Task: estimate the RPBE on r²SCAN geometries result for an Ir-for-N substitution in Ti2AlN in P6_3/mmc (remark: not checked against measurements).
Answer: solution energy (against bulk Ir and N2) 6.65 eV